Computed values

Q: What does GGA-PBEsol give for Mg₃O₄Zn in P3m1?
A: The E_f is -2.36 eV/atom.

Q: What does r²SCAN give for Y4Ti4Ga3Ge in I4mm (remark: doubtful)?
A: The lowest q = 0 optical phonon frequency ν_opt (minus sign if imaginary) is 89.71 1/cm.

Q: What does PET-OMat-S (machine-learned potential) give for Mg₂O₃Zn in P4/nmm (+1.5% uniaxial strain along [100])?
A: The atomic volume is 9.9 Å³ per atom.

Q: What does r2SCAN+D3(BJ) give for AgAuS₂ in C2/m (+2% uniaxial strain along [100])?
A: The DOS within ~0.2 eV of EF is 0.083 states/eV per atom, the E_strained − E_unstrained is 0.592 meV/atom and the tension-positive uniaxial stress is 0.461 GPa.

Task: estimate the r²SCAN result for IrPt₂Ti in P4/mmm.
Answer: ρ(300 K) 19.9 μΩ·cm

Q: What does rev-vdW-DF2 give for NbSe₂ in P4₂/mnm (at 2.5 GPa) (remark: without LO-TO splitting)?
A: The highest-frequency Γ mode without LO–TO splitting is 278 1/cm.

Q: What does PET-OMat-S (machine-learned potential) give for CaCu3Si in I4mm?
A: The bulk modulus K is 83 GPa.

Q: What does MACE-MPA-0 (machine-learned potential) give for HfTi3Si2 in P-3m1?
A: The E_f is -0.58 eV/atom.

Task: estimate the r²SCAN result for HfNbSi2C4 in P3m1 (-2.25% biaxial strain in the (0001) plane, other dimensions held) (remark: without LO-TO splitting).
Answer: highest-frequency Γ mode without LO–TO splitting 855 1/cm

Q: What does evGW0@r2SCAN give for AlAs₃Ga₃P in R3m?
A: The calculated min. direct gap is 1.923 eV.

Q: What does LDA give for Cu2HgGeSe2Te2 in Fmm2 (+0.8% biaxial strain in the (010) plane)?
A: The atomic volume is 25.1 Å³ per atom.

Q: What does TASK give for Au₂CdI₄ in P4̄2m (on the lattice of Ag2CdI4)?
A: The calculated min. direct gap is 1.851 eV.

Q: What does SevenNet-l3i5 (machine-learned potential) give for BBaCaFO₃ in P6̄?
A: The G_VRH is 27.41 GPa, the Hill Young's modulus EH is 72.60 GPa, the elastic tensor component C11 is 93.46 GPa, the elastic tensor component C12 is 54.56 GPa, the elastic tensor component C13 is 44.05 GPa and the elastic tensor component C33 is 157.2 GPa.

Q: What does r2SCAN+rVV10 give for BaPb2I6 in R-3m?
A: The E_f is -1.41 eV/atom.

Task: estimate the PBEsol0 result for CdMgTe₂ in P4̄m2 (+3% biaxial strain in the (001) plane).
Answer: calculated min. direct gap 2.615 eV

Q: What does GGA-PBEsol give for CsMgRbSe₂ in I4̄m2?
A: The median energy of optical transitions is 4.480 eV.

Task: estimate the r²SCAN result for CuNb₄ in C2/m.
Answer: avg. NN distance at the Cu site (14 neighbors) 2.984 Å

Task: estimate the HISS result for Mg₄Se₅Zn in R3m.
Answer: calculated min. direct gap 3.460 eV, directionally averaged hole effective mass (harmonic mean) 0.536 m₀, G_VRH 19.82 GPa, Hill Young's modulus EH 52.93 GPa, elastic tensor component C11 85.81 GPa and elastic tensor component C12 39.61 GPa

Task: estimate the rev-vdW-DF2 result for rhombohedral S₂W (-1.2% uniaxial strain along [1-100]).
Answer: lattice parameter a 3.147 Å, lattice parameter c 18.59 Å, crystallographic density Dx 7.689 g/cm³, average nearest-neighbor distance ⟨dNN⟩ 2.408 Å, distance from sulfur to the closest atom in its first coordination shell 2.408 Å and longest S bond length in the first coordination shell 2.418 Å
When unstrained S2W (3R, R3m) is measured, a = 3.162, c = 18.5 Å and the density is 7.73 g/cm³.

Task: estimate the PBE0 result for H₆HgRuSr in R3m (remark: without LO-TO splitting).
Answer: highest-frequency Γ mode without LO–TO splitting 1889 1/cm

Task: estimate the AM05 result for AuPt₂Zn₃ in P4/mmm (at 3 GPa).
Answer: DOS within ~0.2 eV of EF 0.259 states/eV per atom

Q: What does r²SCAN give for MgCdZn2S4 in R3m (-1.2% uniaxial strain along [11-20])?
A: The atomic volume is 21.7 Å³ per atom.

Task: estimate the HSE result for Al₅CuNbTi in P4/mmm (remark: doubtful: it includes the strain energy of another functional's geometry).
Answer: E_f -0.29 eV/atom

Q: What does r2SCAN-L give for AsCu₃Mg₂ in R3̄m?
A: The atomic volume is 15.0 Å³ per atom.